Calculated properties

Calculations on Hf24Ge24N in Pm (no spin) with r2SCAN yield a formation enthalpy of -0.67 eV per atom.
With r2SCAN, we obtain for D019 Co$_{3}$Pt a theoretical density of 12.88 g/cm3, an energy relative to the most stable decomposition products of -49 meV atom⁻¹, a cohesive energy of 5.08 eV per atom and a density of states at the Fermi energy of 0.49 per eV per atom.
Calculations on the ZrHg (211) surface in P4/mmm with r2SCAN+rVV10 yield an E$_{surf}$ of 1.68 J/m2.
With a search for surface states (r2SCAN), we obtain for Ge in P43212 (remark: may differ on a face or cut of like energy) a calculated extent of unoccupied surface states into the band gap of 0.19 eV, a calculated extension of filled surface states into the gap from the valence band edge of 0.21 eV and a calculated portion of the bandgap spanned by surface states of 0.40 eV.
Calculations on Sc$_{3}$TaN$_{4}$ in P6$_{3}$/mmc with r2SCAN+rVV10 yield a formation enthalpy of -2.10 eV per atom.
Calculations on PdSnSe2 in Pmn21 with r2SCAN yield a net magnetization of 0.00 μB/atom.
With r2SCAN+rVV10, we obtain for L21 Ru$_{2}$NbAl a theoretical density of 9.24 g/cm3, an energy relative to the most stable decomposition products of -184 meV atom⁻¹, a cohesive energy of 6.71 eV per atom and a density of states at the Fermi energy of 0.04 per eV per atom.
Calculations on chalcopyrite MgSnAs$_{2}$ in I-42d with HSE06+D3 yield a calculated minimum direct band gap of 1.47 eV, a calculated E$_{g}$^SOC of 1.39 eV, a theoretical density of 4.60 g/cm3 and an energy relative to the most stable decomposition products of 19 meV atom⁻¹.
With r2SCAN, we obtain for BaInP in Pnma a V/N of 30.5 Å³ per atom.
Calculations on CuGaTeS in Cc with r2SCAN+rVV10 yield a net magnetization of 0.00 μB/atom.
Calculations on NaCa$_{7}$(O$_{2}$)$_{8}$ in P1 with r2SCAN0 yield a formation enthalpy of -1.94 eV per atom.
Calculations on the neutral V$_\text{Zn}$ defect in Na$_{2}$ZnBr$_{4}$ in Pnma (Zn-rich regime) with r2SCAN+rVV10 yield an E$_{f}$ of 4.26 eV.